Simulation summary

Task: estimate the r2SCAN result for a C-for-Si substitution (CSi) in α-quartz silicon dioxide (remark: some electrons of C_Si(-2) may be the host's own; the host may rearrange around C_Si(-2)).
Answer: metastable (-1/-2) defect level above the top of the valence band 6.46 eV